DFT results

Cadmium incorporated on the calcium sublattice (CdCa) in SrCaSi₄ in P3̄m1, #164 (1/4 substitution) was studied in r²SCAN, where its lattice constant a equals 3.904 Å, its lattice constant c equals 10.20 Å, its mean distance from the doped site to its 6 nearest neighbours equals 2.999 Å and its change in volume per atom equals 0.141 %.
Mg3ScZr2 in C2/m was studied in r²SCAN+D3(BJ), where its density of states within about 0.4 eV of the Fermi level equals 0.850 states/eV per atom.
Within r²SCAN, a neutral C vacancy (next to 1 Mo, 1 Nb and 4 Ti) in Ti6NbMoC4 in R3m (24-atom cell) is found to have a mean outward shift of the defect site's first shell of neighbours of 0.018 Å and a largest shift of a host atom of 0.136 Å.
ScPdSn in P6̄2m, #189 was studied in PBEsol, where its calculated band gap equals 0.00 eV.
Within PBEsol, tantalum incorporated on the molybdenum sublattice (TaMo) (site 1 of 2) in lithium aluminum molybdate in P1̄, #2 (1/8 substitution) (remark: doubtful: the cell isn't fully relaxed) is found to have a net spin moment of the cell of 1 μB and a largest spin moment on one atom of 0.423 μB.
a (112̄0)-oriented Sc₂SeS surface in R3m, #160 (9.1 Å thin film) was studied in PBEsol, where its calculated band gap equals 0.00 eV.
Within HSE06, arsenic incorporated on the sulfur sublattice (AsS) (next to 2 Cd and 2 Zn) in Cd₃Zn₃S₂Se₄ in Pm, #6 (1/4 substitution) is found to have a calculated widest gap near the Fermi level of 1.375 eV and a calculated gap between filled and empty levels of 0.000 eV.
Sodium incorporated on the calcium sublattice (NaCa) in CaLa₂Se₄ in P2/m, #10 (1/4 substitution) was studied in r²SCAN, where its lattice constant a equals 7.183 Å, its lattice constant b equals 4.396 Å, its lattice constant c equals 7.542 Å, its mean distance from the doped site to its 6 nearest neighbours equals 3.116 Å and its change in volume per atom equals 0.344 %.
Co₄InSn₄Pb₃ in Amm2, #38 was studied in r²SCAN, where its energy of formation equals 0.22 eV/atom.
Within r²SCAN, a neutral barium vacancy (VBa) (13-fold site) in Ba₂S in P4/nmm, #129 (cell size N_atoms = 24) is found to have a mean outward shift of the defect site's first shell of neighbours of 0.189 Å and a largest shift of a host atom of 0.189 Å.
Within PBEsol, the (010) surface of Cd4HgS5 in Imm2 (10.3 Å film) is found to have a surface energy of 0.43 J/m2.
Within WC, ZrZnInAl in Pmmm, #47 is found to have a density of states within about 0.4 eV of the Fermi level of 0.282 states/eV per atom.
A neutral thallium vacancy (VTl) (10-fold site) in Tl₃CoCl₅ in I4/mcm, #140 (cell size N_atoms = 36) was studied in ωB97X, where its net spin moment of the cell equals 13 μB.
Zinc incorporated on the magnesium sublattice (ZnMg) (site 2 of 2) in beta-magnesium molybdate (1/4 substitution) was studied in EV93, where its onset of strong absorption (10 per μm) equals 4.033 eV, its reflectance at 589 nm equals 13.74 %, its refractive index at 589 nm equals 2.178, its extinction coefficient at 589 nm equals 0.000, its refractive index at 193 nm equals 2.109 and its extinction coefficient at 193 nm equals 0.814.
Within TM, HfMn₄Al in F4̄3m, #216 is found to have a density of states within about 0.4 eV of the Fermi level of 1.103 states/eV per atom, a spin polarisation near the Fermi level of 34.02 % and a largest spin moment on one atom of 0.605 μB.
Within LDA, the (010) surface of TiRu3Al2 in Cmmm (12.7 Å film) is found to have a density of states within about 0.2 eV of the Fermi level of 0.805 states/eV per atom.